Simulation summary

Crystal	Case	Theory	Remark	Result
I-atom loss on electron ionization of gaseous C2F3I (products: C2F3⁺ + I + 2 e⁻)	parent molecule: trifluoroiodoethylene	ωB97M-V//ωB97X-D3(BJ)	a ground state's spin is unsure	thermochemical threshold energy at 0 K 12.74 eV
bare Cu(111)	tricarbonyl(trimethylenemethane)ruthenium adsorbed on a full inhibitor layer of 1-octanethiol (bound by OctSH → C8H17S* + ½ H2; 6.1 per nm²), less one molecule per cell,, 1.48 nm² cell, gas at 10 Pa	transition-state theory on rev-vdW-DF2//r²SCAN+rVV10	not checked against measurements; with estimated vibrations	log10 of the equilibrium fractional coverage by the intact molecule, ignoring reactions (250 °C) -9.7
a-InGaZnO4 (cooling rate 3 K/ps)	In atom (bonded to 5 O; to 6 O without the defect; 2.64 Å from the defect) at an O vacancy (charge 0; the missing O was bonded to 3 In and 1 Zn; nearest metals Zn at 1.7 Å, In at 1.8 Å, In at 2.6 Å, In at 3.1 Å and In at 3.3 Å)	r²SCAN	such values missed their lab check, which had only other elements; a learned potential made the glass	quadrupole coupling C_Q of ¹¹⁵In -109 MHz; field-gradient asymmetry η 0.21
Hf(MeCp)2Me(OMe) adsorbed on amorphous Si3N4 with 4.3 NH2 and 4.3 NH per nm²	coverage 0.43 × 10¹⁴ cm⁻², molecular state	ωB97M-V//r²SCAN+rVV10	not checked against measurements; one small patch, and a learned potential made the glass; the surface is metastable, as it has a lower form	adsorption energy (negative if bound) -1.13 eV
Ga2O3 in the amorphous phase	Ga atom (neighbours O at 1.83, 1.84, 1.85 and 1.87 Å; nearest metal Ga at 3.03 Å; 4.59 Å from the defect) at an O vacancy (charge +1; the missing O was bonded to 3 Ga; nearest metals Ga at 1.9 Å, Ga at 2.2 Å, Ga at 2.3 Å, Ga at 3.3 Å and Ga at 3.4 Å)	r²SCAN	not checked against measurements; a learned potential made the glass; this method's Ga and In couplings were 30 to 70% too small in two measured radicals; the isotropic part lacks core polarization; this form is never the stable one in HSE06	isotropic ⁶⁹Ga hyperfine coupling 60.9 MHz; principal ⁶⁹Ga hyperfine value (smallest in size) 57.8 MHz; principal ⁶⁹Ga hyperfine value (middle in size) 58.2 MHz; principal ⁶⁹Ga hyperfine value (largest in size) 66.8 MHz
bare NiSi (010) substrate (Pnma axes, b < a, c)	C atom (bonded to 2 H, C and Ga, and to Ni of the surface) of intact adsorbed GaEt3, surface concentration Γ = 0.89 nm⁻²	PBEsol ΔSCF on r²SCAN+rVV10 geometries	its lab check passed, but had no case like this; the thin slab distorts; the surface is metastable, as it has a lower form; partly dissociated, with a bond stretched by over 18%; at best metastable, as a reacted form is lower	core-level C 1s binding energy (from the Fermi level, calibrated to one measured line) 283.62 eV
sphalerite-structure AlN:(Zn,Zr) with 16.7 at.% Zn and 16.7 at.% Zr relative to all cations	zero stress, one Al32Zn8Zr8N48 special quasirandom structure (SQS)	LDA	not checked against measurements	energy relative to the wurtzite phase 34.4 meV per formula unit
clean (0001) surface of ruthenium	reaction RuO4 → RuO3* + O* at a full inhibitor layer of isopropanol (bound by iPrOH → C3H7O* + ½ H2; 3.8 per nm²), 1.57 nm² periodic slab, gas held at 10 Pa	transition-state theory on optB88-vdW//r²SCAN+rVV10	not checked against measurements; an upper limit; the inhibitors move aside, over an unknown barrier; with estimated vibrations	log10 of the net rate per site in s⁻¹, ignoring competing reactions (150 °C) 4.3; log10 of the net rate per site in s⁻¹, ignoring competing reactions (250 °C) 4.3; log10 of the net rate per site in s⁻¹, ignoring competing reactions (350 °C) 4.2